compound & space group & system & method & remark & result & expt. \\
\hline
CuAu-ordered AlGaN2 & P-4m2 & - & DFT (PBE) & - & hole effective mass (harmonic mean over directions) 0.519 m_e & - \\
alpha-tungstia & No. 129 & (001)-plane biaxial strain: -1% & DFT (PBE) & doubtful & hole effective mass (harmonic mean over directions) 1.569 m_e & - \\
Ge2SiN4 & Cc & -1% uniaxial strain along [010] & r2SCAN meta-GGA & doubtful & hole effective mass (harmonic mean over directions) 1.390 m_e & - \\
TiSn2S5Se & P3m1 & on the lattice of HfSn2S5Se & PBE+D3(BJ) & doubtful: the gap is so narrow that the bands may be inverted & hole effective mass (harmonic mean over directions) 0.749 m_e & - \\
BaPbSn2O6 & P4/mmm & +0.5% uniaxial strain along [001] & r2SCAN meta-GGA & doubtful & hole effective mass (harmonic mean over directions) 1.443 m_e & - \\
rock-salt SrS & Fm-3m & at 3 GPa & r2SCAN meta-GGA & - & hole effective mass (harmonic mean over directions) 0.538 m_e; melting temperature 3103 K & SrS (cubic, Fm-3m) at ambient pressure: melting point = 2227 °C \\
CdAlS2Cl & P2/m & at 3 GPa & DFT-LDA & - & hole effective mass (harmonic mean over directions) 0.863 m_e & - \\
Al$_{3}$B$_{4}$N$_{7}$ & No. 8 & under an applied pressure of 2 GPa & rVV10 & - & hole effective mass (harmonic mean over directions) 1.291 m_e & - \\